First-principles data

- Zr2PtS6 (P-3m1): HSE06+D3(BJ) calculated lowest direct bandgap 1.828 eV, mh* (harmonic average over directions) 0.693 m_e
- CdFeC2O6 (No. 148), ferromagnetic (10-11) planes stacked antiferromagnetically: HSE calculated band gap 3.39 eV
- NiTa2F12 (No. 2): r2SCANh maximum spin magnetic moment on a single atom 1.809 μ_B
- CmS2 (No. 11): MS1 heat of formation -1.60 eV atom⁻¹
- CdGeP2 (cadmium germanium phosphide) (No. 8): GGA-PBEsol DOS near EF (about ±0.4 eV) 0.259 states/eV per atom, ΔE relative to the I-42d configuration 144.1 meV per atom
- CsCaSbCl6 (No. 149): HSE calculated lowest direct bandgap 4.463 eV
- MgSbAlTe4 (No. 82): r²SCAN calculated lowest direct bandgap 0.910 eV
- BaPdS2 (No. 63), -3% (001) biaxial strain: LDA (remark: doubtful) mh* (harmonic average over directions) 0.996 m_e